DFT results

With r2SCAN+rVV10, we obtain for a freestanding (010)-oriented Hf₀.₅Zr₀.₅O₂ thin film 6 cation layers thick, cut from the ferroelectric orthorhombic Pca2_1 phase (polarization parallel to c, Hf–Zr alternating plane stacking, 2 by 1 cell, uncovered surfaces, 2 La for Hf with 1 O vacancy per 53 Å² of cell area, dopants mid-slab) (remark: not checked against measurements; the doped film is only metastable) a mean CN_eff(La) of 7.55, an average nearest-neighbor bond length of La of 2.423 Å, a mean net atomic charge of La from Bader analysis of 2.15 e, a shortest La–La distance of 4.83 Å, a nearest oxygen vacancy–lanthanum distance of 2.09 Å and a mean change of the bond vectors well away from the dopants of 0.06 Å.